Simulation summary

When a neutral Li interstitial in Zr2VS4Te2 (Cm) (27-atom cell) is calculated with HSE06+D3(BJ), the D(E) averaged from about 0.4 eV below to about 0.4 eV above EF is 0.174 states/eV per atom, the spin polarisation of the electronic states near the Fermi level is 26.00 %, the total magnetic moment per cell is 5.826 μB and the largest single-site spin moment (m_max) is 1.804 μB.
When neutral V_Sn (site 5 of 5) in ordered Sn₀.₅Ge₀.₄Si₀.₁ (Cm) (30-atom cell, chemical potentials of the pure elements) is calculated with OFR2 (remark: doubtful: it includes the strain energy of another functional's geometry), the defect formation enthalpy ΔHf is 2.71 eV.